First-principles data

Q: What does r²SCAN+rVV10 give for monoclinic Mo<sub>2</sub>RbS<sub>3</sub>W (space group P2<sub>1</sub>/m, monoclinic)?
A: The bulk elastic modulus is 43 GPa.

Q: What does r²SCAN+rVV10 give for hexagonal N<sub>4</sub>Si<sub>2</sub>W (space group P6<sub>3</sub>/mmc, hexagonal)?
A: The net magnetization is 0.0 μ_B/atom.